{"compound": "K2Mg2AsBi", "space_group": "P4mm", "method": "DFT (LDA)", "average electron effective mass [m_0]": 0.10}
{"compound": "Zn3Hg4STe6", "space_group": "Cm", "method": "Stillinger-Weber (force field)", "Hill-averaged shear modulus GH [GPa]": 17.31, "VRH Young's modulus [GPa]": 46.58, "largest normal-mode wavenumber at the simulation cell's Brillouin-zone center [cm-1]": 388.0, "VRH Poisson's ratio": 0.345, "aggregate compressional wave velocity VP [km/s]": 3.205, "shear sound speed (polycrystalline) [km/s]": 1.558}
{"compound": "Cd3Zn3SSe5", "space_group": "P3m1", "system": "V_Se⁰ (site 2 of 5), 36 atoms per supercell", "method": "DFT-r2SCAN", "average outward movement of the atoms coordinating the defect site [Å]": -0.032, "max. displacement of host atoms [Å]": 0.885}
{"compound": "SrYSe2F", "space_group": "P4/nmm", "system": "(100) surface, t_film = 8.1 Å", "method": "DFT-HSE06", "remark": "doubtful: it includes the strain energy of another functional's geometry", "specific surface energy [J m⁻²]": 0.64}